Computed values

crystal; space group; system; functional; remark; calculated bandgap energy [eV]
AuNiZrSi2; No. 119; -; PBEsol+DMFT; -; 0.00
Sc4Os3Ru3Co2; R-3m; 1 + 1 superlattice; HSE06; -; 0.00
Pt2IrMn; No. 123; -; PBEsol+DMFT; not the ground state; 0.00
WC-type ruthenium carbide; -; -; HSE06; -; 0.00